DFT results

DFT-r2SCAN gives Pd at an Ta site in a-Ta₃₆Si₁₄N₅₀ (sample mean, one value per site) (remark: not checked against measurements; a learned potential made the glass; the glass settled further at some sites; only 1 site gave a value) a substitution energy relative to bulk Pd and bulk Ta of 1.22 eV. rev-vdW-DF2 predicts that the band of the rock of CH2 bonded to C and N (mixed with the rock of CH3 bonded to C; rock of CH3 bonded to N; the higher in wavenumber of 2 such; one mode per cell) at the reacting site after the step O-H* + Hf(NEtMe)4 → O-Hf(NEtMe)3* + HNEtMe on low-cristobalite SiO₂(101) (single-silanol coverage: 4.9 nm⁻²) (cell covering 1.6 square nanometres) (remark: such values missed their lab check in r2SCAN+rVV10; the product may have lower forms) has a harmonic vibrational frequency of 1127 cm^-1.